Calculated properties

| Crystal | Symmetry | Method | Remark | Computed band gap [eV] |
|---|---|---|---|---|
| monoclinic RaTaF₇ | P2₁/m | DFT-HSE06 | - | 8.00 |
| monoclinic Rb₃AmO₄ | P2/c | DFT-r2SCAN | - | 0.50 |
| hexagonal TaAu₅ | P6̄2m | DFT-HSE06 | - | 0.00 |
| tetragonal RaLaFeO₄ | I4mm | DFT-HSE06 | - | 3.58 |
| Cu2GeTe2S | Imm2 | DFT-HSE06 | - | 0.00 |
| orthorhombic CsAlVF₆ | Imma | DFT-HSE06 | - | 3.49 |
| Sr3Cu2Cd2Sb4 | P-3m1 | DFT-HSE06 | - | 0.69 |
| rhombohedral Ba₂CuO₂Cl | R3̄m | DFT-HSE06 | - | 3.89 |
| MgMnIn4Se8 | R3m | DFT-HSE06 | - | 0.34 |
| cubic Cs₂ZnMnF₆ | Fm3̄m | DFT-HSE06 | - | 5.26 |
| monoclinic YAlSe₃ | Pm | DFT-HSE06 | - | 2.45 |
| tetragonal Ca₂Ni₃PtAs₄ | P4̄m2 | DFT-r2SCAN | - | 0.00 |
| tetragonal Rh₂AgZn₃ | P4/mmm | DFT-r2SCAN | - | 0.00 |
| Cs2CdThO4 | P2/m | DFT-HSE06 | - | 3.61 |
| CsBaRhO3 | C2/m | DFT-r2SCAN | - | 0.48 |
| orthorhombic Sr₂AlSbSe₅ | Cmc2₁ | DFT-HSE06 | - | 1.90 |
| orthorhombic BaAgPuS₃ | Cmcm | DFT-HSE06 | - | 1.63 |
| triclinic C₁₂H₄O₂S₅ | P1̄ | DFT-HSE06 | - | 1.93 |
| tetragonal Sr₂CuO₂I₂ | I4/mmm | DFT-HSE06 | - | 2.28 |
| AgGeSeS2 | C2/m | r2SCAN+rVV10 | - | 0.00 |
| BaSmCuTeSe2 | Cmcm | DFT-HSE06 | 4f levels left out | 1.42 |
| Nb2RhIrSn2 | Pm | DFT-HSE06 | - | 1.24 |
| tetragonal VCrCo | P4/nmm | DFT-r2SCAN | - | 0.00 |
| C8H4Br2O2 | C2/c | r2SCAN+rVV10 | - | 3.75 |
| triclinic Bi₃O₂(PO₄)₂ | P1̄ | DFT-HSE06 | - | 1.06 |
| monoclinic Y₃IrGe₃ | C2/m | DFT-HSE06 | - | 0.00 |
| Y4AuC2Sb | P-6m2 | DFT-HSE06 | - | 0.00 |
| CsCuCdF6 | Imma | DFT-HSE06 | - | 3.10 |
| orthorhombic Hg₂AsBr | Pmma | DFT-HSE06 | - | 1.09 |
| monoclinic MgTiO(BO₃) | P2₁/c | r2SCAN+U | - | 1.94 |
| monoclinic AgCd₂GaSe₂S₂ | Pm | DFT-HSE06 | - | 0.18 |
| monoclinic LaTaO4 | P21/c | DFT-HSE06 | - | 5.06 |